{"compound": "orthorhombic aluminium molybdate", "method": "r²SCAN+U", "crystallographic density Dx [g/cm3]": 3.42, "energy relative to the most stable decomposition products [meV/atom]": -25}
{"compound": "Y2NiIn2Sn4", "space_group": "Cmmm", "method": "r²SCAN", "crystallographic density Dx [g/cm3]": 7.20, "energy relative to the most stable decomposition products [meV/atom]": 18, "cohesion energy [eV/atom]": 3.90, "electronic DOS g(EF) [per eV per atom]": 0.42}
{"compound": "Y2MnFeO6", "space_group": "P2_1/c", "method": "r²SCAN+U", "crystallographic density Dx [g/cm3]": 5.64, "energy relative to the most stable decomposition products [meV/atom]": 8}
{"compound": "Ti3ZnB4", "space_group": "Pmmm", "method": "r²SCAN", "crystallographic density Dx [g/cm3]": 5.17, "energy relative to the most stable decomposition products [meV/atom]": 14, "cohesion energy [eV/atom]": 5.93, "electronic DOS g(EF) [per eV per atom]": 0.18}
{"compound": "Sr2MnSn2O8", "space_group": "C2/m", "method": "r²SCAN+rVV10", "crystallographic density Dx [g/cm3]": 5.51, "energy relative to the most stable decomposition products [meV/atom]": 51, "cohesion energy [eV/atom]": 5.28}
{"compound": "Ba6PtAu", "space_group": "P-31c", "method": "r²SCAN", "crystallographic density Dx [g/cm3]": 4.86, "energy relative to the most stable decomposition products [meV/atom]": 6, "cohesion energy [eV/atom]": 3.16, "electronic DOS g(EF) [per eV per atom]": 0.68}
{"compound": "strontium hafnium oxide", "space_group": "Pnma", "method": "r²SCAN+rVV10", "crystallographic density Dx [g/cm3]": 7.71, "energy relative to the most stable decomposition products [meV/atom]": -51, "cohesion energy [eV/atom]": 7.15, "observed": "density = 7.6 g/cm³ (orthorhombic perovskite)"}
{"compound": "CuSn", "space_group": "P2_13", "method": "r²SCAN+rVV10", "crystallographic density Dx [g/cm3]": 8.30, "energy relative to the most stable decomposition products [meV/atom]": 292, "cohesion energy [eV/atom]": 3.52, "electronic DOS g(EF) [per eV per atom]": 0.40}
{"compound": "silver indium ditelluride", "space_group": "P-4m2", "method": "r²SCAN+rVV10", "crystallographic density Dx [g/cm3]": 5.94, "energy relative to the most stable decomposition products [meV/atom]": 10, "cohesion energy [eV/atom]": 3.02, "observed": "AgInTe2 (I-42d): cohesive energy = 2.68 eV per atom (mass spectrometry); AgInTe2 (chalcopyrite, I-42d): density = 6.05 g/cm³ (298 K)"}
{"compound": "Hf2ZrN2", "space_group": "R-3m", "method": "r²SCAN", "crystallographic density Dx [g/cm3]": 11.24, "energy relative to the most stable decomposition products [meV/atom]": -3, "cohesion energy [eV/atom]": 7.21, "electronic DOS g(EF) [per eV per atom]": 0.27}
{"compound": "Zr2ZnAl3", "space_group": "Cmmm", "method": "r²SCAN", "crystallographic density Dx [g/cm3]": 5.11, "energy relative to the most stable decomposition products [meV/atom]": 85, "cohesion energy [eV/atom]": 4.43, "electronic DOS g(EF) [per eV per atom]": 0.44}
{"compound": "Sr2ScIrO6", "space_group": "C2/m", "method": "r²SCAN", "crystallographic density Dx [g/cm3]": 6.64, "energy relative to the most stable decomposition products [meV/atom]": -54, "cohesion energy [eV/atom]": 5.82, "electronic DOS g(EF) [per eV per atom]": 0.29}
{"compound": "brezinaite (Cr3S4)", "space_group": "C2/m", "method": "r²SCAN", "crystallographic density Dx [g/cm3]": 4.03, "energy relative to the most stable decomposition products [meV/atom]": -11, "cohesion energy [eV/atom]": 4.20, "electronic DOS g(EF) [per eV per atom]": 0.19, "observed": "density = 4.12 g/cm³ (brezinaite)"}
{"compound": "SmCrGeO5", "space_group": "Pbam", "method": "r²SCAN+U", "crystallographic density Dx [g/cm3]": 6.48, "energy relative to the most stable decomposition products [meV/atom]": -32}
{"compound": "KCaNb2O6", "space_group": "Cmmm", "method": "r²SCAN+rVV10", "crystallographic density Dx [g/cm3]": 4.77, "energy relative to the most stable decomposition products [meV/atom]": 16, "cohesion energy [eV/atom]": 6.36, "electronic DOS g(EF) [per eV per atom]": 0.18}
{"compound": "Zn5In2Te8", "space_group": "I-4m2", "method": "r²SCAN", "crystallographic density Dx [g/cm3]": 5.59, "energy relative to the most stable decomposition products [meV/atom]": 11, "cohesion energy [eV/atom]": 2.55}
{"compound": "HfTiAl6", "space_group": "P4/mmm", "method": "r²SCAN", "crystallographic density Dx [g/cm3]": 4.93, "energy relative to the most stable decomposition products [meV/atom]": 17, "cohesion energy [eV/atom]": 4.50, "electronic DOS g(EF) [per eV per atom]": 0.35}
{"compound": "HoTaN2", "space_group": "R-3m", "method": "r²SCAN", "crystallographic density Dx [g/cm3]": 12.94, "electronic DOS g(EF) [per eV per atom]": 0.315}
{"compound": "Zn8Ti7TcN16", "space_group": "P1", "method": "r²SCAN", "crystallographic density Dx [g/cm3]": 5.10, "energy relative to the most stable decomposition products [meV/atom]": 45, "cohesion energy [eV/atom]": 4.88}
{"compound": "CdAs2", "space_group": "I4122", "method": "r²SCAN+rVV10", "crystallographic density Dx [g/cm3]": 5.84, "energy relative to the most stable decomposition products [meV/atom]": -26, "cohesion energy [eV/atom]": 2.61, "observed": "density = 5.88 g/cm³ (tetragonal)"}
{"compound": "NaCuTe", "space_group": "P4/nmm", "method": "r²SCAN", "crystallographic density Dx [g/cm3]": 5.26, "energy relative to the most stable decomposition products [meV/atom]": 34, "cohesion energy [eV/atom]": 3.00}
{"compound": "Pb3Bi2S6", "space_group": "C2/m", "method": "r²SCAN+rVV10", "crystallographic density Dx [g/cm3]": 7.10, "energy relative to the most stable decomposition products [meV/atom]": 4, "cohesion energy [eV/atom]": 3.56, "observed": "density = 7.08 g/cm³ (xilingolite, directly measured)"}
{"compound": "MgZn2S3", "space_group": "Cmc2_1", "method": "r²SCAN", "crystallographic density Dx [g/cm3]": 3.37, "energy relative to the most stable decomposition products [meV/atom]": 17, "cohesion energy [eV/atom]": 3.45}
{"compound": "ZnVO3", "space_group": "C2/c", "method": "r²SCAN+U", "crystallographic density Dx [g/cm3]": 5.06, "energy relative to the most stable decomposition products [meV/atom]": 29}